aqueous-phase ligand exchange [Ce(C2H3O2)2(H2O)6]⁺ + C2H3O2⁻ → [Ce(C2H3O2)3(H2O)4] + 2 H2O, ligand, in any protonation state: acetate by ωB97M-V/C-PCM//B3LYP-D4 with no outer waters (remark: the same calculation in ωB97M-V/SMD missed its lab check) → log10 of the binding constant at 25 °C 9.3
conversion of aqueous [Cu(H2O)6]²⁺ to [Cu(C9H6NO)(H2O)4]⁺ with uptake of one C9H6NO⁻ and loss of 2 H2O, ligand, in any protonation state: 8-hydroxyquinolinate by r2SCAN-D4/SMD//B3LYP-D4 with no outer waters (remark: the same calculation in ωB97M-V/SMD missed its lab check; the method's mean absolute error on like measurements is 10.1 log units) → log10 of the binding constant at 25 °C 24.1
aqueous-phase ligand exchange [Cu(H2O)4]⁺ + C9H6NO⁻ → [Cu(C9H6NO)(H2O)] + 3 H2O, ligand, in any protonation state: 8-hydroxyquinolinate by ωB97M-V/SMD//B3LYP-D4 with no outer waters (remark: this method missed its lab check; the method's mean absolute error on like measurements is 9.3 log units) → log10 of the binding constant at 25 °C 14.1, standard Gibbs energy of reaction at 25 °C -80.6 kJ/mol
ligand substitution [Rh(H2O)6]³⁺ + SO4²⁻ → [Rh(SO4)(H2O)5]⁺ + H2O in water, ligand, in any protonation state: sulfate by ωB97M-V/SMD//B3LYP-D4 with no outer waters (remark: this method missed its lab check; the method's mean absolute error on like measurements is 9.3 log units) → log10 of the binding constant at 25 °C 20.0, standard Gibbs energy of reaction at 25 °C -114.4 kJ/mol
aqueous-phase ligand exchange [Zn(C5H7O2)(H2O)4]⁺ + C5H7O2⁻ → [Zn(C5H7O2)2(H2O)2] + 2 H2O, ligand, in any protonation state: acetylacetonate by LC-ωPBE-D3(BJ)/SMD//B3LYP-D4 with no outer waters (remark: the same calculation in ωB97M-V/SMD missed its lab check; the method's mean absolute error on like measurements is 10.4 log units) → log10 of the binding constant at 25 °C 11.9
binding of H2PO4⁻ to [Co(H2PO4)2(H2O)4] in water to give [Co(H2PO4)3(H2O)3]⁻ and H2O, ligand, in any protonation state: phosphate by r2SCAN-D4/SMD//B3LYP-D4 with no outer waters (remark: the same calculation in ωB97M-V/SMD missed its lab check; the method's mean absolute error on like measurements is 10.1 log units) → log10 of the binding constant at 25 °C 4.7
[Rh(H2O)6]3+ + C2H8N2 = [Rh(C2H8N2)(H2O)4]3+ + 2 H2O (aqueous), ligand, in any protonation state: ethylenediamine by DLPNO-CCSD(T)/CBS//B3LYP-D4 plus ωB97M-V/SMD solvation with no outer waters (remark: the same calculation in ωB97M-V/SMD missed its lab check; the method's mean absolute error on like measurements is 9.5 log units) → log10 of the binding constant at 25 °C 36.5
binding of C6H4N3⁻ to [Cu(C6H4N3)(H2O)] in water to give [Cu(C6H4N3)2]⁻ and H2O, ligand, in any protonation state: benzotriazole by ωB97M-V/C-PCM//B3LYP-D4 with no outer waters (remark: the same calculation in ωB97M-V/SMD missed its lab check) → log10 of the binding constant at 25 °C 10.5
the aqueous equilibrium [Ni(C5H7O2)(H2O)4]⁺ + C5H7O2⁻ ⇌ [Ni(C5H7O2)2(H2O)2] + 2 H2O, ligand, in any protonation state: acetylacetonate by LC-ωPBE-D3(BJ)/SMD//B3LYP-D4 with no outer waters (remark: the same calculation in ωB97M-V/SMD missed its lab check; the method's mean absolute error on like measurements is 10.4 log units) → log10 of the binding constant at 25 °C 12.2
aqueous equilibrium [Ag(C3H2O4)(H2O)]⁻ + C3H2O4²⁻ ⇌ [Ag(C3H2O4)2]³⁻ + H2O, ligand, in any protonation state: malonate by PBE0-D3(BJ)/SMD//B3LYP-D4 with 12 explicit outer waters (remark: the same calculation in ωB97M-V/SMD missed its lab check; the method's mean absolute error on like measurements is 3.3 log units) → log10 of the binding constant at 25 °C -5.3
aqueous-phase reaction [Zn(H2O)6]²⁺ + C10H8N2 → [Zn(C10H8N2)(H2O)4]²⁺ + 2 H2O, ligand, in any protonation state: 2,2′-bipyridine by ωB97M-V/SMD//B3LYP-D4 with no outer waters (remark: this method missed its lab check; the method's mean absolute error on like measurements is 9.3 log units) → log10 of the binding constant at 25 °C 9.6, standard Gibbs energy of reaction at 25 °C -54.8 kJ/mol
C9H6NO⁻ binding to [Ce(H2O)8]³⁺ in water to give [Ce(C9H6NO)(H2O)6]²⁺ with release of 2 H2O, ligand, in any protonation state: 8-hydroxyquinolinate by r2SCAN-D4/SMD//B3LYP-D4 with 12 explicit outer waters (remark: the same calculation in ωB97M-V/SMD missed its lab check; the method's mean absolute error on like measurements is 2.9 log units; Ce's f orbital was held fixed, which can move it by several kJ/mol) → log10 of the binding constant at 25 °C 7.6
the aqueous equilibrium [Pt(C2H7NO)(H2O)2]²⁺ + C2H7NO ⇌ [Pt(C2H7NO)2]²⁺ + 2 H2O, ligand, in any protonation state: ethanolamine by DLPNO-CCSD(T)/CBS//B3LYP-D4 plus ωB97M-V/SMD solvation with no outer waters (remark: the same calculation in ωB97M-V/SMD missed its lab check; the method's mean absolute error on like measurements is 9.5 log units) → log10 of the binding constant at 25 °C 19.0
ligand exchange in water ([Fe(C2H3O2)2(H2O)4]⁺ + C2H3O2⁻ ⇄ [Fe(C2H3O2)3(H2O)3] + H2O), ligand, in any protonation state: acetate by LC-ωPBE-D3(BJ)/SMD//B3LYP-D4 with no outer waters (remark: the same calculation in ωB97M-V/SMD missed its lab check; the method's mean absolute error on like measurements is 10.4 log units) → log10 of the binding constant at 25 °C 9.8
ligand substitution [V(H2O)6]³⁺ + SO4²⁻ → [V(SO4)(H2O)5]⁺ + H2O in water, ligand, in any protonation state: sulfate by ωB97M-V/SMD//B3LYP-D4 with 12 explicit outer waters (remark: this method missed its lab check; the method's mean absolute error on like measurements is 2.5 log units) → log10 of the binding constant at 25 °C 5.0, standard Gibbs energy of reaction at 25 °C -28.5 kJ/mol
reaction [Al(C3H2O4)2(H2O)2]⁻(aq) + C3H2O4²⁻(aq) ⇌ [Al(C3H2O4)3]³⁻(aq) + 2 H2O, ligand, in any protonation state: malonate by ωB97M-V/SMD//B3LYP-D4 with no outer waters (remark: this method missed its lab check; the method's mean absolute error on like measurements is 9.3 log units) → log10 of the binding constant at 25 °C 12.7, standard Gibbs energy of reaction at 25 °C -72.4 kJ/mol
[Ir(H2O)6]³⁺ + C3H4N2 ⇌ [Ir(C3H4N2)(H2O)5]³⁺ + H2O in water, ligand, in any protonation state: pyrazole by PBE0-D3(BJ)/SMD//B3LYP-D4 with 12 explicit outer waters (remark: the same calculation in ωB97M-V/SMD missed its lab check; the method's mean absolute error on like measurements is 3.3 log units) → log10 of the binding constant at 25 °C 10.7
conversion of aqueous [La(C2H4NO2)(H2O)8]²⁺ to [La(C2H4NO2)2(H2O)5]⁺ with uptake of one C2H4NO2⁻ and loss of 3 H2O, ligand, in any protonation state: glycinate by PBE0-D3(BJ)/SMD//B3LYP-D4 with 12 explicit outer waters (remark: the same calculation in ωB97M-V/SMD missed its lab check; the method's mean absolute error on like measurements is 3.3 log units) → log10 of the binding constant at 25 °C 4.5
ligand exchange in water ([Ru(C2H3O2)(H2O)5]⁺ + C2H3O2⁻ ⇄ [Ru(C2H3O2)2(H2O)4] + H2O), ligand, in any protonation state: acetate by ωB97M-V/C-PCM//B3LYP-D4 with no outer waters (remark: the same calculation in ωB97M-V/SMD missed its lab check) → log10 of the binding constant at 25 °C 11.3
[In(H2O)6]3+ + C6H18N4 = [In(C6H18N4)(H2O)2]3+ + 4 H2O (aqueous), ligand, in any protonation state: triethylenetetramine by LC-ωPBE-D3(BJ)/SMD//B3LYP-D4 with no outer waters (remark: the same calculation in ωB97M-V/SMD missed its lab check; the method's mean absolute error on like measurements is 10.4 log units) → log10 of the binding constant at 25 °C 38.4
reaction [Ce(H2O)8]³⁺ + C7H3NO4²⁻ ⇌ [Ce(C7H3NO4)(H2O)6]⁺ + 2 H2O in aqueous solution, ligand, in any protonation state: dipicolinate by ωB97M-V/SMD//B3LYP-D4 with no outer waters (remark: this method missed its lab check; the method's mean absolute error on like measurements is 9.3 log units) → log10 of the binding constant at 25 °C 19.7, standard Gibbs energy of reaction at 25 °C -112.7 kJ/mol
the aqueous equilibrium [VO(H2O)5]²⁺ + C2H4O7P2⁴⁻ ⇌ [VO(C2H5O7P2)(OH)(H2O)2]²⁻ + 2 H2O, ligand, in any protonation state: 1-hydroxyethane-1,1-diphosphonate by ωB97M-V/SMD//B3LYP-D4 with no outer waters (remark: this method missed its lab check; the method's mean absolute error on like measurements is 9.3 log units) → log10 of the binding constant at 25 °C 42.0, standard Gibbs energy of reaction at 25 °C -239.6 kJ/mol
displacement of 3 H2O from [Co(H2O)6]²⁺(aq) by C4H5NO4²⁻(aq) to form [Co(C4H5NO4)(H2O)3](aq), ligand, in any protonation state: L-aspartate by LC-ωPBE-D3(BJ)/SMD//B3LYP-D4 with no outer waters (remark: the same calculation in ωB97M-V/SMD missed its lab check; the method's mean absolute error on like measurements is 10.4 log units) → log10 of the binding constant at 25 °C 22.3
the aqueous equilibrium [Sc(C2O4)(H2O)5]⁺ + C2O4²⁻ ⇌ [Sc(C2O4)2(H2O)3]⁻ + 2 H2O, ligand, in any protonation state: oxalate by PBE0-D3(BJ)/SMD//B3LYP-D4 with 12 explicit outer waters (remark: the same calculation in ωB97M-V/SMD missed its lab check; the method's mean absolute error on like measurements is 3.3 log units) → log10 of the binding constant at 25 °C 6.8